Computed values

gas-phase dissociative ionization e⁻ + InCl2(Me-amd) → InCl2 + Me-amd⁺ (rearranged) + 2 e⁻, Me-amd: N,N'-dimethylacetamidinato
functional: B2GP-PLYP-D3(BJ)//ωB97X-D3(BJ)
remark: not checked against measurements
thermochemical threshold energy at 0 K: 11.76 eV

gas-phase ion-pair formation e⁻ + RhCp(thf) → RhCp⁻ + THF⁺ + e⁻, thf: tetrahydrofuran
functional: ωB97M-V//ωB97X-D3(BJ)
remark: not checked against measurements
thermochemical threshold energy at 0 K: 9.47 eV